Sr3YPd8 [Cm, monoclinic], Vac_Sr⁰ (next to 12 Pd, 3 Sr and 1 Y), 36-atom cell, from the pure elements | r2SCAN | formation enthalpy 0.87 eV
InGaSeTe [R3m, rhombohedral], Vac_Ga⁰ (next to 1 In and 3 Se), 32-atom cell, from the pure elements | MS0 (remark: doubtful: it includes the strain energy of another functional's geometry) | formation enthalpy 2.08 eV
CsRb3Cu2As2 [Pm], neutral As-on-Cu antisite, 32-atom cell, from the pure elements | N12 (remark: doubtful: it includes the strain energy of another functional's geometry) | formation enthalpy 0.09 eV
BaCa3Pd [Pm-3m, cubic], Ca_Ba⁰, 35-atom cell, from the pure elements | GAM (remark: doubtful: it includes the strain energy of another functional's geometry) | formation enthalpy 0.01 eV